DFT results

With PET-OMAD-S+D3(BJ) (machine-learned potential), we obtain for α-AgGaO2 in R-3m (-3% uniaxial strain along [1-100]) an E_strained − E_unstrained of 7.198 meV/atom and a σ_uniaxial (tensile > 0) of -6.578 GPa.
Calculations on alpha-cristobalite SiO2 in P41212 (+1% biaxial strain in the (100) plane) with BKS (force field) yield an E_strained − E_unstrained of 0.442 meV/atom and an average in-plane stress (tensile positive) of 0.536 GPa.